DFT results

r2SCAN+D3(BJ)-ATM run on delafossite CuLaO2 in R-3m, Ge_Cu center, substituted fraction x = 1/8 finished: substitution energy = 0.51 eV
MS-B86bl run on C4SiTaTi6 in P-6m2, Sc_Ta center, substituted fraction x = 1/4 (remark: doubtful: it includes the strain energy of another functional's geometry) finished: substitution energy = -0.07 eV